formula & case & theory & remark & harmonic vibrational wavenumber ν̃ [cm⁻¹] \\
\hline
Si (001) (2×1 phase, H-capped elsewhere) & band of the Ge-H stretch of GeH bonded to three Si (one mode per cell) at the reacting site after the step Cl* + H* → HCl(g) (with one atom from each of two neighbouring top atoms that aren't dimerised (SiH-Cl and GeH-H); each site atom also has an outer H), slab model with a cell area of 2.4 nm² & rev-vdW-DF2 & the product may have lower forms & 1984 \\
α-cristobalite SiO$_{2}$(101) surface with 4.9 single silanol groups per nm² & loss peak (mostly the O-H stretch of hydrogen-bonded OH bonded to Si; the higher in wavenumber of 2 such) in the infrared difference spectrum (after less before, reacting groups only, field normal to the surface, 20 cm-1 line width) of the step Hf-O-H* + SiCl4 → Hf-O-SiCl3* + HCl (earlier: HfCl4 binds at O-H and loses Cl as HCl, then H2O replaces the grafted group's Cl with OH, releasing HCl (three times)), slab model with a cell area of 1.6 nm² & r2SCAN+rVV10 & such values missed their lab check in r2SCAN+rVV10; the product may have lower forms & 3359 \\